Simulation summary

According to HSE, a Mo(W)⁰ center in TaW₂MoSe₈ (P6̄m2, No. 187) (simulation box of 36 atoms) has an average DOS within approximately ±0.4 eV of the Fermi level of 0.174 states/eV per atom. According to SOGGA, an As(N) center (site 4 of 4) in VW₄CN₄ (P3m1, No. 156) (1/16 substitution) has an average DOS within approximately ±0.4 eV of the Fermi level of 0.353 states/eV per atom. According to r2SCAN+D3(BJ), AuAsO4 (C2/c) has a ΔHf of -0.83 eV per atom. According to r2SCAN+SOC, a W(Mo) center (11-fold site) in Mo₃Al₈ (C2/m, No. 12) (1/9 substitution) (remark: doubtful: the average over energy may be far from the value at the Fermi level itself, and can even change the other way) has an average DOS within approximately ±0.4 eV of the Fermi level of 0.172 states/eV per atom. According to r2SCAN+SOC, RuIn₂ (P4/mmm, No. 123) has a volume of 21.0 Å3/atom. According to GGA-PBEsol, CoS₂Cl₂ (C2/m, No. 12) (remark: doubtful) has an electron effective mass m* of 0.70 m_e. At the r²SCAN level, the (112̄0) surface plane of MgBiO₃ (R3̄, No. 148) (d_slab = 5.6 Å) shows an E_surf of 0.56 J/m2. According to HSE, a Ge(Si) center (next to 6 Co, 1 Fe and 6 Si) in FeCo₃Si₄ (R3, No. 146) (1/16 substitution) (remark: doubtful) has a total spin moment ms of the cell of 12 μB. According to optPBE-vdW, the (010) surface of RhNi3Si2 (Pmc21) (13.8 Å film) has an average DOS within approximately ±0.2 eV of the Fermi level of 0.320 states/eV per atom. According to LDA, In2GaAl3Sb6 (P1) (remark: doubtful: the result may owe much to the strain of another method's geometry) has a calculated largest energy gap near the Fermi level of 0.413 eV. According to r²SCAN, a Va(Ir)⁰ center in ZrTa₂Ir₂Ga₂ (R3̄m, No. 166) (simulation box of 28 atoms) has a mean radial shift ⟨Δr⟩ of the defect's first neighbours (negative if inward) of -0.106 Å and a maximum host-atom displacement of 0.179 Å. According to HSE, the (1 0 1) surface plane of Ta₄WMn₅ (P4/mmm, No. 123) (d_slab = 11.8 Å) has an average DOS within approximately ±0.2 eV of the Fermi level of 0.313 states/eV per atom.